Task: estimate the TM result for a neutral Au vacancy (VAu) in Y₃AuAl₃Si₂ (#157) (54-atom cell, from the pure elements) (remark: doubtful: it includes the strain energy of another functional's geometry).
Answer: E_form 1.3 eV

Task: estimate the DFT (r2SCAN) result for a neutral Al-on-Ca antisite defect (AlCa) (18-fold site) in Ca₂Al₃Si₄ (#4) (36-atom cell, from the pure elements).
Answer: E_form 2.2 eV

Task: estimate the MACE-MPA-0 (machine-learned potential) result for a neutral Si vacancy (VSi) (next to 4 Si) in ordered Sn₀.₃₇₅Si₀.₆₂₅ (#115) (32-atom cell, Sn-rich).
Answer: E_form 2.6 eV

Q: What does SCAN+rVV10 give for a neutral Ca vacancy (VCa) in CaMg₂Rh (#62) (32-atom cell, from the pure elements) (remark: doubtful: it includes the strain energy of another functional's geometry)?
A: The E_form is 2.4 eV.

Q: What does PET-MAD-S 1.6 (machine-learned potential) give for a neutral La vacancy (VLa) (site 1 of 3) in La₅Y₃S₈ (#166) (32-atom cell, from the pure elements)?
A: The E_form is 2.3 eV.

Task: estimate the DFT-PBEsol result for a neutral Cu vacancy (VCu) (site 4 of 4) in Cu₈In₃Sn (#8) (36-atom cell, from the pure elements).
Answer: E_form 0.9 eV

Q: What does MACE-MPA-0 (machine-learned potential) give for neutral Li in an interstitial position (Liᵢ) in Hf₂S₂SeTe (#1) (24-atom cell, from the pure elements) (remark: doubtful: it includes the strain energy of another functional's geometry)?
A: The E_form is -1.5 eV.

Task: estimate the DFT-PBEsol result for a neutral Ru-on-Pt antisite in Ru5Pt (P-62m) (36-atom cell, Ru-rich).
Answer: E_form -0.2 eV

Task: estimate the MACE-MPA-0 (machine-learned potential) result for a neutral Ir vacancy in MgTiIrRh (F-43m) (32-atom cell, from the pure elements).
Answer: E_form 2.2 eV

Task: estimate the PET-OMat-S (machine-learned potential) result for a neutral Ge vacancy (VGe) (site 4 of 8) in Y₄FeGe₈ (#25) (26-atom cell, from the pure elements).
Answer: E_form 1.5 eV

Q: What does HSE06+D3(BJ) give for a neutral Se vacancy (site 2 of 4) in Se2S (P1) (36-atom cell, S-rich) (remark: doubtful: it includes the strain energy of another functional's geometry)?
A: The E_form is 0.7 eV.

Task: estimate the hybrid DFT (HSE06) result for a neutral Y vacancy (VY) (site 1 of 2) in CaY₃Si₈ (#115) (24-atom cell, from the pure elements) (remark: doubtful: it includes the strain energy of another functional's geometry).
Answer: E_form 2.8 eV

Q: What does PET-MAD-S 1.6 (machine-learned potential) give for a neutral Cu vacancy (VCu) in Ba₂PtCuSb₂ (#187) (24-atom cell, from the pure elements)?
A: The E_form is 0.6 eV.

Q: What does mBEEF give for a neutral Li vacancy (VLi) (site 3 of 3) in Li₃LuBr₆ (#5) (30-atom cell, from the pure elements) (remark: doubtful: it includes the strain energy of another functional's geometry)?
A: The E_form is 4.5 eV.

Q: What does rVV10 give for a neutral Se vacancy (VSe) (site 5 of 7) in SnPt₃SSe₇ (#156) (48-atom cell, from the pure elements)?
A: The E_form is 1.9 eV.

Q: What does r2SCAN+D3(BJ)-ATM give for neutral interstitial Os (Osᵢ) in La₆OsI₁₀ (#2) (34-atom cell, from the pure elements) (remark: doubtful: it includes the strain energy of another functional's geometry)?
A: The E_form is 2.4 eV.